Simulation summary

Q: What does PBEsol+D3(BJ) give for Ag on the Mg site (Ag_Mg) in Li2CaMgCl6 [R3] (1 in every 4 substituted) (remark: doubtful: it includes the strain energy of another functional's geometry)?
A: The substitution energy is 5.3 eV.

Q: What does HSE06 give for Al on the Zn site (Al_Zn) (site 5 of 5) in Cd3Zn5O8 [P3m1] (1 in every 15 substituted)?
A: The substitution energy is -3.2 eV.